surface decomposition of SiCl2I2* to SiCl2I* + I* on the Si termination of tetragonal-phase MoSi2(112) | rev-vdW-DF2 | Si-I separation at the saddle point for the dissociating bond: 3.44 Å | magnitude of the TS imaginary frequency with the slab atoms held fixed: 32 cm^-1 | net adsorbate charge at the transition state from Bader analysis: -0.90 e | change in forward activation energy on including zero-point energy: -0.01 eV
the reaction SiH3I* → SiH3* + I* on Si-terminated C54-TiSi2(111) | rev-vdW-DF2 (remark: it probably has a faster way to split) | Si-I separation at the saddle point for the dissociating bond: 2.79 Å | magnitude of the TS imaginary frequency with the slab atoms held fixed: 133 cm^-1 | net adsorbate charge at the transition state from Bader analysis: -0.16 e | change in forward activation energy on including zero-point energy: -0.03 eV
SiHI(ads) → SiH(ads) + I(ads) on Ni-terminated δ-Ni2Si(100) (axes b < a < c) | rev-vdW-DF2 | Si-I separation at the saddle point for the dissociating bond: 4.03 Å | magnitude of the TS imaginary frequency with the slab atoms held fixed: 29 cm^-1 | net adsorbate charge at the transition state from Bader analysis: 0.02 e | change in forward activation energy on including zero-point energy: -0.03 eV
I loss from SiIN(C(CH3)(NCH3))(CH3)* to give SiN(C(CH3)(NCH3))(CH3)* + I* on the Ni/Si-terminated (111) facet of NiSi | rev-vdW-DF2 (remark: the surface itself rearranges) | Si-I separation at the saddle point for the dissociating bond: 2.79 Å | magnitude of the TS imaginary frequency with the slab atoms held fixed: 29 cm^-1 | net adsorbate charge at the transition state from Bader analysis: -0.42 e | change in forward activation energy on including zero-point energy: 0.00 eV
splitting of chemisorbed SiF3I into adsorbed SiF3 and an iodine adatom on Si-terminated NiSi2(111) | rev-vdW-DF2 | Si-I separation at the saddle point for the dissociating bond: 2.57 Å | magnitude of the TS imaginary frequency with the slab atoms held fixed: 54 cm^-1 | net adsorbate charge at the transition state from Bader analysis: -0.26 e | change in forward activation energy on including zero-point energy: -0.02 eV
splitting of chemisorbed SiBr3I into adsorbed SiBr3 and an iodine adatom on Si-terminated Mo3Si(110) | rev-vdW-DF2 (remark: DFT didn't follow the whole path) | Si-I separation at the saddle point for the dissociating bond: 2.63 Å | magnitude of the TS imaginary frequency with the slab atoms held fixed: 34 cm^-1 | net adsorbate charge at the transition state from Bader analysis: -0.21 e | change in forward activation energy on including zero-point energy: -0.01 eV
SiICH3* -> SiCH3* + I* on PtSi(011) with Si termination, in the b < a < c setting | rev-vdW-DF2 | Si-I separation at the saddle point for the dissociating bond: 2.92 Å | magnitude of the TS imaginary frequency with the slab atoms held fixed: 33 cm^-1 | net adsorbate charge at the transition state from Bader analysis: 0.32 e | change in forward activation energy on including zero-point energy: -0.01 eV
I loss from SiI3N(CH3)2* to give SiI2N(CH3)2* and I* on the Si-terminated (210) facet of TiSi (axis convention b < c < a) | rev-vdW-DF2 | Si-I separation at the saddle point for the dissociating bond: 2.69 Å | magnitude of the TS imaginary frequency with the slab atoms held fixed: 29 cm^-1 | net adsorbate charge at the transition state from Bader analysis: -0.33 e | change in forward activation energy on including zero-point energy: -0.03 eV
SiI3* -> SiI2* + I* on IrSi(011) with Si termination, in the b < a < c setting | rev-vdW-DF2 (remark: the saddle has no imaginary mode on a rigid slab) | Si-I separation at the saddle point for the dissociating bond: 2.86 Å | net adsorbate charge at the transition state from Bader analysis: 0.01 e | change in forward activation energy on including zero-point energy: 0.00 eV
cleavage of a bond to I in SiI2N(C(CH3)(NCH3))(CH3)* forming SiIN(C(CH3)(NCH3))(CH3)* and I* on CsCl-type RuSi(110) terminated by a mixed Ru/Si layer | rev-vdW-DF2 (remark: the saddle has no imaginary mode on a rigid slab) | Si-I separation at the saddle point for the dissociating bond: 3.50 Å | net adsorbate charge at the transition state from Bader analysis: -0.36 e | change in forward activation energy on including zero-point energy: -0.01 eV
the reaction SiICH3* → SiCH3* + I* on Si-terminated tetragonal WSi2(112) | rev-vdW-DF2 (remark: the saddle is mainly another motion than the bond's breaking) | Si-I separation at the saddle point for the dissociating bond: 2.62 Å | magnitude of the TS imaginary frequency with the slab atoms held fixed: 16 cm^-1 | net adsorbate charge at the transition state from Bader analysis: -0.09 e | change in forward activation energy on including zero-point energy: -0.01 eV
the reaction SiIOCH3* → SiOCH3* + I* on Si-terminated NbSi2(10-12) | rev-vdW-DF2 | Si-I separation at the saddle point for the dissociating bond: 3.04 Å | magnitude of the TS imaginary frequency with the slab atoms held fixed: 57 cm^-1 | net adsorbate charge at the transition state from Bader analysis: -0.28 e | change in forward activation energy on including zero-point energy: -0.02 eV